Computed values

Calculations on ordered Cd<sub>0.75</sub>Hg<sub>0.25</sub>Te (#42) (+1.5% uniaxial strain along [110]) with GW (G₀W₀@r²SCAN) yield a calculated smallest direct gap of 1.091 eV. In experiments on Cd0.75Hg0.25Te (alloy, F-43m), the optical gap is 1.15 eV (film, electrodeposited as x = 0.72, annealed at 300 C with Hg loss, optical absorption).
With B3PW91, we obtain for HfSeS (#164) a calculated smallest direct gap of 2.173 eV.
Calculations on C<sub>22</sub>H<sub>12</sub>N<sub>2</sub>O<sub>2</sub>S (#2) (at 0.5 GPa) with PBEsol+D3(BJ) yield a calculated smallest direct gap of 0.876 eV.
Calculations on chalcopyrite zinc tin diphosphide (#122) (-2% biaxial strain in the (001) plane) with B3LYP yield a calculated smallest direct gap of 1.964 eV and a median energy of the optical transitions of 5.165 eV. In experiments on ZnSnP2 (chalcopyrite, I-42d), the band gap is 1.45 eV (300 K, direct, undoped).
With HSE06 hybrid DFT, we obtain for tetragonal barium titanium oxide (#99) a calculated smallest direct gap of 3.543 eV. In the lab, BaTiO3 (P4mm) shows a smallest direct gap of 3.05 eV (tetragonal, single crystal, 298 K, from k^2 extrapolation, optical absorption edge).
With HISS, we obtain for C4H10Cl2N10Zn (C2/c) (at 16 GPa) a calculated smallest direct gap of 6.177 eV.
Calculations on C<sub>3</sub>H<sub>6</sub>MoN<sub>2</sub>O<sub>6</sub> (#11) (at 3 GPa) with DD-RSH-CAM yield a calculated smallest direct gap of 5.561 eV.
With SCAN+rVV10, we obtain for GaAl<sub>4</sub>As<sub>4</sub>Sb (#44) (-0.75% biaxial strain in the (001) plane) a calculated smallest direct gap of 1.180 eV.